Simulation summary

low-density amorphous structure of InGaZnO₄ at 5.24 grams per cubic centimetre, Zn atom (neighbours O at 1.86, 2.06 and 2.08 Å; H at 1.59 Å; nearest metal In at 2.96 Å; 1.59 Å from the defect) at interstitial H (charge -1; as H on metal; nearest metals Zn at 1.6 Å, Zn at 1.7 Å, In at 3.3 Å, Zn at 3.4 Å and Zn at 3.4 Å) by LAK ΔSCF on r²SCAN geometries (remark: not checked against measurements; a learned potential made the glass; usually not the lowest form at this charge; without the cell's charged background, about 0.2 eV higher per unit of positive charge) => XPS chemical shift ΔEb of the Zn 2p level relative to its mean in the defect-free film -0.01 eV
0.5 ML O(3-fold hollow)/Mo(110)-(2×1), C atom (bonded to O and 2 C, and to Mo of the surface) of intact adsorbed hexafluoroacetylacetone (enol), θ = 0.89 nm⁻² by r²SCAN ΔSCF on r²SCAN+rVV10 geometries (remark: its lab check passed, but had no case like this; at best metastable, as a reacted form is lower) => C 1s core-electron binding energy (CEBE) from EF on a scale anchored to one measured line 285.74 eV
rhombohedral yttrium oxyfluoride (R3̄m), interstitial molybdenum atom (Moᵢ) by DD-RSH-CAM (remark: a lower state may be missing; less sure for a partly filled d or f shell; the host's gap may be too wide; this method missed its lab check) => ε(+1/0) − Ev 6.91 eV, Ec − ε(+1/0) 1.61 eV
CH3CH2CH2 adsorbed on Si-terminated MnP-type RhSi(011) (axes b < a < c) by rev-vdW-DF2 (remark: this method missed its lab check) => formation energy (reference species: CH₄(g), H₂(g)) 0.97 eV
benzotriazole adsorbed on bare CoSi2(111), ending in a Si-Co-Si trilayer, molecular adsorption, coverage 0.91 nm⁻² by vdW-DF2 (remark: not checked against measurements) => adsorbate binding energy Eb (more negative = stronger binding) -0.51 eV
a-InGaZnO (In:Ga:Zn = 3:1:2), O atom (neighbours Zn at 1.94 Å (which has 3 O), Zn at 1.97 Å (4 O), Zn at 1.99 Å (4 O), Zn at 2.00 Å (4 O); 3.18 Å from the defect) at an O vacancy (charge 0; the missing O was bonded to 1 In, 1 Ga and 2 Zn; nearest metals Ga at 1.8 Å, Zn at 1.9 Å, Zn at 2.4 Å, In at 2.5 Å and In at 3.4 Å) by r2SCAN (remark: not checked against measurements; a learned potential made the glass; with the core hole its sign may differ) => O 1s BE shift (initial state only) vs. mean O BE of the defect-free film 0.27 eV, initial-state ΔBE(O 1s) vs. the same atom without the defect 0.28 eV
gaseous SnH3Ph⁺, doublet, cation of: trihydrido(phenyl)tin by ωB97X-D3(BJ) => distance between the central Sn atom and a coordinating H atom 1.688 Å, distance between the central Sn atom and a coordinating C atom 2.203 Å, C-Sn-H bond angle (min.) 102 °, maximum C-Sn-H angle 105 °, smallest angle between two Sn–H bonds at the same Sn atom 114 °, maximum H–Sn–H valence angle 116 °
W adatom on freestanding 1H-MoS₂ (monolayer, ε = 2% biaxial tension) with one S vacancy on each side, nearest to each other, landing site, 79 atoms in the sheet supercell by r²SCAN+rVV10 => HOMO energy referenced to vacuum at the atom-bearing face -5.47 eV, absolute LUMO level on the vacuum scale, atom side -4.80 eV
a-Si₃N₄ (F: 4.3 nm⁻², NH: 4.3 nm⁻²), reaction aniline → NHPh* + H* (by N-H scission, opening one of the surface's Si-N bonds), slab cell with a surface area of 1.16 nm² by ωB97M-V//r²SCAN+rVV10 (remark: not checked against measurements; its edge-sharing tetrahedra may be unusually reactive; one patch of a glass that a learned potential made; the slab has a lower form) => reaction energy from the separated reactants to the adsorbed products -1.30 eV
zinc-blende aluminium phosphide, arsenic replacing aluminum (As(Al)), q = +2, n_def = 1 × 10²⁰ cm⁻³, no scattering by free carriers by r²SCAN + T-matrix and Boltzmann transport (remark: this method missed its lab check on dopants that give free carriers; the defect's scattering is probably a little low) => average phonon-defect relaxation rate 1/τ at 1 THz, force-constant change only 0.020 ns⁻¹, average phonon-defect relaxation rate 1/τ at 1.5 THz, force-constant change only 0.14 ns⁻¹, average phonon-defect relaxation rate 1/τ at 2 THz, force-constant change only 0.50 ns⁻¹, average phonon-defect relaxation rate 1/τ at 3 THz, force-constant change only 5.3 ns⁻¹, average phonon-defect relaxation rate 1/τ at 4 THz, force-constant change only 31 ns⁻¹, average phonon-defect relaxation rate 1/τ at 6 THz, force-constant change only 24 ns⁻¹
antiparallel bilayer of HfS2 on H-MoTe2 midway between AbA BaC and AbA CbA stacking, site order bottom to top, uppercase = anion, coherently strained layers by rev-vdW-DF2 (remark: not checked against measurements; rough, as the gap is nearly or fully closed) => electrostatic potential step Δφ across the slab (vacuum above minus below) -300.1 mV
HfZrO4 (Cmmm), interstitial H, with the pure elements as reservoirs by r²SCAN with HSE06 band edges (remark: a lower state may be missing; not checked against measurements) => defect formation energy at mid-gap -0.05 eV, defect charge state q (EF at midgap) 1 e
the gas-phase dissociative electron attachment e⁻ + GaH3(py) → GaH3⁻ + pyridine, py: pyridine by CCSD(T)//ωB97X-D3(BJ) (remark: not checked against measurements) => thermodynamic threshold energy at 0 K 0.70 eV
atomic Br adlayer on the Si/Ti-terminated C54-TiSi₂(131) surface (a < b < c), lateral cell area: 1.11 nm² by optB88-vdW//rev-vdW-DF2 (remark: not checked against measurements; the surface itself rearranges) => mean reaction energy per adsorbate for forming the adlayer from Br₂(g), at 10.9 nm⁻² -1.38 eV
perovskite CaTiO3, stress-free, space group Pnma, pseudocubic axes a ≤ b ≤ c, single domain at 0 K and fixed strain by r²SCAN+rVV10 with PBEsol's Born charges and ε∞ (remark: this method missed its lab check; a very soft mode makes the permittivity uncertain along one axis; functionals disagree over twofold along one direction; the soft mode is very sensitive to the pseudopotentials; r2SCAN+rVV10 overestimates undoped CaTiO3's permittivity) => static dielectric constant ε0 in the a direction 287, zero-frequency dielectric constant for E ∥ b 590, static dielectric tensor component εcc 590
amorphous In-Ga-Zn oxide (In:Ga:Zn = 1:1:4), O atom (bonded to 4 Zn; 3.74 Å from the defect) at interstitial H (charge +1; as a hydroxyl; nearest metals Zn at 2.3 Å, Zn at 2.4 Å, Zn at 2.4 Å, Zn at 2.6 Å and Zn at 2.7 Å) by HSE06 on r²SCAN geometries (remark: such values missed their lab check; a learned potential made the glass; includes a lasting rearrangement of the glass) => ¹⁷O quadrupolar coupling constant C_Q -2.19 MHz
tetragonal pentamolybdenum trisilicide, J ⟂ [111̄] within the (101) surface plane, single crystal, Fuchs-Sondheimer-type diffuse surfaces with p = 0 by r²SCAN + a Boltzmann size-effect model (remark: not checked against measurements; its bulk resistivity comes from a calculation that missed its lab check) => line resistivity at 295 K (5 nm CD, aspect ratio 1) 65.0 μΩ cm, line resistivity at 295 K (10 nm CD, aspect ratio 1) 52.3 μΩ cm, line resistivity at 295 K (20 nm CD, aspect ratio 1) 46.1 μΩ cm
the gas-phase dissociative ionization e⁻ + Mo(OAc)2 → Mo(OAc) + OAc⁺ (rearranged) + 2 e⁻ by B2GP-PLYP-D3(BJ)//ωB97X-D3(BJ) (remark: not checked against measurements) => thermodynamic threshold energy at 0 K 13.16 eV
MoOCl₄(ads) → MoOCl₃(ads) + Cl(ads) on tetragonal MoSi₂(112) (Si termination, Si precoverage 16.9 nm⁻²), lateral cell area: 1.24 nm² by harmonic transition-state theory on r²SCAN+rVV10//rev-vdW-DF2 (remark: the same calculation in rev-vdW-DF2 missed its lab check on clean surfaces' barriers; the surface itself rearranges; the layer rearranges into a lower form than its reference; the layer has a lower arrangement that the search missed; the saddle has no imaginary mode on a rigid slab; counts from the reactant's rearranged layer; the saddle is mainly another motion than the bond's breaking; may be too fast, as any rise to the separated fragments isn't counted) => log10 k_fwd (s⁻¹) at 200 °C 9.2, log10 k_fwd (s⁻¹) at 300 °C 9.8, log10 k_fwd (s⁻¹) at 400 °C 10.2
pair of neutral Cs and Ta atoms in vacuum, pair energy minus the sum of the isolated-atom energies, lowest state found by scalar-relativistic r²SCAN (remark: not checked against measurements) => potential energy of interaction with the atoms 0.9 Å apart 490.9 eV, potential energy of interaction with the atoms 1 Å apart 316.0 eV, potential energy of interaction with the atoms 1.1 Å apart 207.1 eV
an adlayer of atomic Ta on Si-terminated TaSi2(10-12), 1.53 nm² cell by RPBE//rev-vdW-DF2 (remark: not checked against measurements; the surface itself rearranges; may be far too high, as forms that rebuild the surface were set aside) => average formation energy per adsorbate with respect to solid Ta, 17.0 adsorbates/nm² 0.31 eV, average formation energy per adsorbate with respect to solid Ta, 17.7 adsorbates/nm² 0.34 eV
AlH₃(N(CH₃)₃) adsorbed on the Cu(111) surface by detailed balance with unit sticking on rev-vdW-DF2 (remark: this method missed its lab check on binding energies) => common logarithm of the desorption rate coefficient k_des in s⁻¹ at 200 °C 1.0, common logarithm of the desorption rate coefficient k_des in s⁻¹ at 300 °C 3.7, common logarithm of the desorption rate coefficient k_des in s⁻¹ at 400 °C 5.6
clean Ru(0001) vs. β-Si₃N₄(0001) (6.0 OH/nm², 6.0 NH/nm²), initial uptake of tricarbonyl(trimethylenemethane)ruthenium after the inhibitor aniline (100 Pa; a layer with a one-molecule gap in each cell wherever it stays), at 10 Pa precursor by transition-state theory on r²SCAN+rVV10 (no better than guessing on published processes) (remark: this method missed its lab check on sticking probabilities; first steps on ideal surfaces, not a film's selectivity; the slab has a lower form; this approach missed its lab check on selectivity; uptake on Ru(0001) may be too high; uptake on hydroxylated Si3N4 may be too low) => log10(rate on Ru(0001) / rate on hydroxylated Si₃N₄) at 150 °C 14.7, log10(rate on Ru(0001) / rate on hydroxylated Si₃N₄) at 250 °C 13.7
Si at the coincidence interface of Ru(0001) with N-terminated TiN(111), one solute atom per 1.01 nm², matched at 16:13 surface cells, rotated by 13.9°, TiN strained by 0.3% and 0.3% by r2SCAN (remark: not checked against measurements; an idealized interface, with no sites tried inside the TiN) => E_seg^FS, solute from a bulk substitutional site in Ru to the Ru fracture surface (negative = binding) -1.13 eV